Simulation summary

Within ωB97X-D3(BJ), gaseous MoCl3(OEt) (name: trichloro(ethoxo)molybdenum) is found to have a maximum Cl-Mo-O angle of 116 °.

BCl3 adsorbed on the clean GaAs(110) surface (molecular adsorbate, areal density 0.74 nm⁻²) was studied in r2SCAN+rVV10, where its d_min(B_ads-As_surf) equals 2.13 angstrom and its largest change in d(B–Cl) from the free to the adsorbed molecule equals 0.161 angstrom.

The reaction Ru(acac)3 → Ru(acac)2* + acac* (Ru(acac)3 = tris(acetylacetonato)ruthenium) on amorphous Ta2O5 with 4.7 OH per nm² (1.27 nm² cell, gas at 10 Pa) was studied in transition-state theory on HSE06-D3(BJ)//r2SCAN+rVV10 (remark: r2SCAN+rVV10 missed its lab check on sticking probabilities; a lower path may exist; crowded by its periodic images; one patch of a glass that a learned potential made; other bonds change too; the saddle may be that of another motion; the slab has a lower form; with estimated vibrations), where its log10 of the rate constant from the adsorbed state in s⁻¹ at 250 °C equals -7.8.

the aqueous [Ir(OH)2(H2O)4]⁺ ion (octahedral coordination, spin singlet) was studied in B3LYP-D4/C-PCM with no outer waters, where its highest normal-mode frequency (harmonic) equals 3784 cm^-1.

An O atom (bonded to 1 In and 2 Zn; 2.90 Å from the defect) at interstitial H (charge -1; as H on metal; nearest metals Zn at 1.8 Å, In at 1.9 Å, Zn at 2.4 Å, In at 3.3 Å and Zn at 3.4 Å) in amorphous In-Ga-Zn oxide (In:Ga:Zn = 2:1:2) was studied in HSE06 on r2SCAN geometries (remark: such values missed their lab check; a learned potential made the glass; usually not the lowest form at this charge), where its electric quadrupole coupling constant C_Q of the O-17 nucleus equals -4.30 MHz.

Within r2SCAN-D4//ωB97X-D3(BJ), the gas-phase oxidative addition Pt(CH3)2(cod) + CH3OH → PtH(CH3O)(CH3)2(cod) (cod: 1,5-cyclooctadiene) (remark: the same calculation in ωB97M-V missed its lab check on activation energies; part of the path wasn't followed, so the barrier may be higher) is found to have an activation enthalpy at 298 K relative to the separated reactants on the singlet surface of 166.1 kJ mol⁻¹.

Within B3LYP-D4/C-PCM, the H3O⁺-promoted hydrolysis of the Si–N bond of the Si3N4 model cluster Si(NH2)F2-N(SiH3)2 in water (1 M etchant, 3 more waters treated explicitly, associative channel) (remark: this method missed its lab check; ωB97M-V's Si-N barriers are far below those from measured etch rates) is found to have a free-energy increase ΔG at 25 °C between the two states identified by ωB97M-V as setting the barrier of 40.1 kJ mol⁻¹.

hafnium silicon selenide (HfSiSe) (space group P4/nmm, #129) (r2SCAN-optimized geometry) was studied in r2SCAN + Boltzmann transport with a constant mean free path (remark: this method missed its lab check; so anisotropic that a polycrystal's value can lie far from the mean), where its normal Hall coefficient at 295 K (low field along a, negative for n-type conduction) equals -28.4 ×10⁻¹⁰ m³/C, its ordinary Hall coefficient R0 in the low-field limit (T = 295 K, H ∥ c, negative for electrons) equals 1.58 ×10⁻¹⁰ m³/C and its 295 K ordinary Hall coeff. (low field, avg. over directions, − for electrons, + for holes) equals -18.4 ×10⁻¹⁰ m³/C.

Cu_3 adsorbed on Si0.5Ge0.5(100)-(2×1) with two H atoms per surface dimer, one at each end (minimum-energy configuration found, non-reacted with the surface) was studied in rev-vdW-DF2 (remark: the same calculation in r2SCAN+rVV10 missed its lab check; rests on an intact structure that is metastable against reacting with the surface; the flat form isn't level), where its formation energy per atom relative to the bulk metal equals 1.35 eV and its binding energy per atom relative to free atoms (positive = bound) equals 2.25 eV.

Within r2SCAN ΔSCF on r2SCAN+rVV10 geometries, a Cl atom (bonded to Ga of the surface) of reacted SiH2Cl2 (split into ClH2Si (on Ga and N) and Cl (on Ga)) on clean GaN(10-10) surface (adsorption density 1.01 nm⁻²) (remark: not checked against measurements; other products may be lower) is found to have a Cl 2p3/2 XPS chemical shift referenced to the Cl atom bonded to Si in the free SiH2Cl2 molecule of -2.72 eV, an initial-state contribution to the Cl 2p3/2 core-level shift relative to Cl bonded to Si in gas-phase SiH2Cl2 of -0.81 eV and a final-state effect on the Cl 2p3/2 core-electron binding energy shift from Cl bonded to Si in gaseous SiH2Cl2 of -1.91 eV.

Within DFT-HSE06, Si on N's site next to interstitial H in β-Si3N4 (space group P63/m) (charge -1, spin 1/2, on the N site with 3 Si at a mean 1.74 Å, about C1 symmetry, nucleus: N with 3 Si at 1.72 to 1.77 Å, 3.63 Å from the atom with the most spin) (remark: this charge is never the stable one) is found to have a p-orbital spin population in the atom's PAW sphere of 0.016 electrons.

One Ar atom in low-density SiO2 glass (one amorphous cell, at its Si10O10 ring bottleneck, nearest atom 2.87 Å from the center in the gas-free matrix, minimum penetrant–matrix distance Ar–O 2.97 Å) was studied in r2SCAN+rVV10 (remark: not checked against measurements; the glass is a bond-switching model; the top is approximate, as no saddle converged), where its permeation energy barrier ΔE_perm (top of the easiest pathway through the glass, with the free gas as zero) equals -0.06 eV, its overall diffusion barrier along the optimal minimum-energy path (MEP) through the glass, referenced to the lowest-energy site equals 0.17 eV and its zero-point energy (ZPE) correction to the energy barrier for permeation equals 0.01 eV.

the reaction Al(acac)* → Al* + acac* on Al/Co-terminated CoAl(110) (acac: acetylacetonate) was studied in optB88-vdW//rev-vdW-DF2 (remark: the same calculation in rev-vdW-DF2 missed its lab check), where its transition-state energy relative to the adsorbed reactant equals 1.78 eV.

a β-Ga2O3(001) slab in vacuum (2 cation layers, bulk space group C2/m) (clean slab, indexed to a 12.2 × 3.0 × 5.8 Å bulk cell) was studied in r2SCAN+rVV10 (remark: this method missed its lab check; the film left that phase as it relaxed, and what it became depends on the search), where its (d_1,2 − d_bulk)/d_bulk for cation planes numbered from the surface (mean over both sides of the slab) equals 9.5 %.

zinc blende GaN with Sb on 4.17% of the cation sites (stress-free, one quasi-random Ga46Sb2N48 cell) was studied in HSE06 on r2SCAN+rVV10 geometries (remark: not checked against measurements), where its valence-band-edge shift from the wurtzite phase, referenced to the anions equals 0.61 eV and its conduction-band offset relative to the wurtzite phase, aligned at the anions equals -0.04 eV.

The reaction O-H* + O-ZrCl3* → (O)2ZrCl2* + HCl (later ligand exchange; following O-H* + ZrCl4 → O-ZrCl3* + HCl; the grafted Zr is bonded to one O and two OH of the surface) on hydroxyl-terminated α-Al2O3(0001), 15.3 bridging OH per nm² (in-plane supercell area 1.37 nm²) was studied in HSE06-D3(BJ)//r2SCAN+rVV10 (remark: not checked against measurements), where its ΔE_rxn (separated products, best site found) equals 1.73 eV.

Within r2SCAN+rVV10, hydroxylated monoclinic HfO2(-111), with 2.3 terminal OH and 2.3 bridging OH per nm², after replacing 3.1 OH per nm² by F (1.31 nm² cell) is found to have a vacuum level shift relative to the unmodified surface, referenced to the electrostatic potential deep in the slab of 0.59 eV.

The reaction HF(g) → HF(surface, split or whole) on initially bare amorphous InGaZnO4, after adsorbing 7.7 HF per nm² (1.16 nm² cell) was studied in RPBE//r2SCAN+rVV10 (remark: not checked against measurements; a rebuilt layer, which a real surface needn't reach; one patch of a glass that a learned potential made), where its coverage-averaged reaction energy, 0 → this coverage equals -0.96 eV and its ΔEr averaged over the coverage interval starting at 6.0 nm⁻² and ending at this coverage equals -0.61 eV.

Ta(CH3)3Cl(ads) → Ta(CH3)2Cl(ads) + CH3(ads) on ε-TaN(10-11) (N termination) was studied in rev-vdW-DF2 (remark: this method missed its lab check), where its transition-state energy relative to the adsorbed reactant equals 0.46 eV.

B2H6 on the clean bixbyite In2O3(111) surface (molecular adsorbate, areal density 0.56 nm⁻²) was studied in ωB97M-V//r2SCAN+rVV10 (remark: not checked against measurements; at best metastable, as a reacted form is lower in r2SCAN+rVV10), where its binding energy to the surface (negative if bound) equals -0.58 eV.

Within CCSD(T)//ωB97X-D3(BJ), the gas-phase dissociative electron attachment e⁻ + MoCl2(OEt) → MoCl2⁻ + OEt (remark: not checked against measurements; a structure keeps a stray imaginary mode) is found to have a thermodynamic threshold energy at 0 K of 1.53 eV.

Within harmonic transition-state theory on optB88-vdW//rev-vdW-DF2, TaBr5* + AlI3* → AlBrI3* + TaBr4* on Al3Ta(110) (Al termination) (remark: the same calculation in rev-vdW-DF2 missed its lab check on barriers; further bonds break past the saddle) is found to have a log10 of the forward rate coefficient in s⁻¹ per surface site at 200 °C, for unit coverages of the reactants of 5.1, a log10 of the forward rate coefficient in s⁻¹ per surface site at 300 °C, for unit coverages of the reactants of 6.4 and a log10 of the forward rate coefficient in s⁻¹ per surface site at 400 °C, for unit coverages of the reactants of 7.3.

Within r2SCAN+rVV10, Sc in place of Al at the 180° domain wall on (10-10) in wurtzite AlN (the zigzag inversion boundary IDB*, at +2% biaxial strain across the polar axis, charge 0, one defect per 93 Å² of wall) (remark: not checked against measurements) is found to have an energy of attraction between the defect and the domain wall (negative if they repel) of 0.132 eV and a magnitude of the energy change of the defect from one domain to the other of 0.000 eV.

Within B2GP-PLYP-D3(BJ)//ωB97X-D3(BJ), gaseous AlMe2(OAc) (name: (acetato)dimethylaluminium) (remark: not checked against measurements) is found to have a vertical ionization energy of 9.68 eV and an IP_ad of 8.80 eV.